Simulation summary

Q: What does r²SCAN give for BaRh3Cu2 (P6/mmm)?
A: The interband contribution to ε2 at 0.5 eV is 83, the interband contribution to ε2 at 0.75 eV is 79, the interband contribution to ε2 at 1 eV is 35, the interband contribution to ε2 at 1.25 eV is 29, the interband contribution to ε2 at 1.5 eV is 37 and the interband contribution to ε2 at 2 eV is 21.

Task: estimate the r²SCAN result for Zr3Ir2CuGa2Al (Amm2).
Answer: reflectivity for light of wavelength 450 nm 53 %, reflectivity for light of wavelength 550 nm 51 %, reflectivity for light of wavelength 633 nm 56 % and reflectivity for light of wavelength 650 nm 57 %

Task: estimate the r²SCAN result for Ba3CuTi2O8 (C2/m).
Answer: formation energy from the elements -2.9 eV atom⁻¹

Task: estimate the r²SCAN result for AgZn8 (I4/mmm).
Answer: average volume per atom 15 Å³ per atom